First-principles data

CrTiSi₃C₅ (P3m1), +0.5% biaxial strain in the (0001) plane
functional: CHGNet 0.3.0 (machine-learned potential)
strain energy: 0.305 meV per atom
mean in-plane normal stress in the tension-positive convention: 1.047 GPa

NbN (I41md), -1.2% biaxial strain in the (001) plane
functional: CHGNet 0.3.0+D3(BJ) (machine-learned potential)
strain energy: 5.009 meV per atom
mean in-plane normal stress in the tension-positive convention: -6.347 GPa

chalcopyrite ZnSiN₂, +3% biaxial strain in the (110) plane, other dimensions held
functional: mBEEF
strain energy: 29.60 meV per atom
mean in-plane normal stress in the tension-positive convention: 13.85 GPa

Al₂BPAs₂ (P3m1), +1% biaxial strain in the (0001) plane, other dimensions held
functional: PBEsol
strain energy: 2.149 meV per atom
mean in-plane normal stress in the tension-positive convention: 1.818 GPa

AlAs (P4₂/mnm), -1.2% uniaxial strain along [110]
functional: LDA
strain energy: 0.751 meV per atom
uniaxial stress (+ tensile, − compressive): -0.813 GPa

Ga₂BP₃ (Cmc2₁), +1.5% uniaxial strain along [010]
functional: PET-OMAD-S (machine-learned potential)
strain energy: 2.038 meV per atom
uniaxial stress (+ tensile, − compressive): 2.588 GPa

PdPtSn₂S₈ (P-1), +2.4% biaxial strain in the (100) plane
functional: rVV10
strain energy: 11.69 meV per atom
mean in-plane normal stress in the tension-positive convention: 3.535 GPa

SiC (I2₁2₁2₁), -0.5% biaxial strain in the (001) plane
functional: r2SCAN
strain energy: 0.574 meV per atom
mean in-plane normal stress in the tension-positive convention: -1.642 GPa

half-Heusler HfPtGe, +0.8% biaxial strain in the (111) plane
functional: r2SCAN
strain energy: 2.226 meV per atom
mean in-plane normal stress in the tension-positive convention: 2.396 GPa

CsKIn₂Pb₂ (P4mm), +1.12% shear strain between [100] and [001]
functional: PBEsol
strain energy: 0.080 meV per atom
shearing stress: 0.062 GPa

ZnSnP2 (P-4m2), +0.8% biaxial strain in the (001) plane
functional: SCAN
strain energy: 0.955 meV per atom
mean in-plane normal stress in the tension-positive convention: 0.908 GPa

scheelite-type BaWO₄ (I4₁/a), +1% biaxial strain in the (001) plane
functional: PBEsol
strain energy: 1.094 meV per atom
mean in-plane normal stress in the tension-positive convention: 1.050 GPa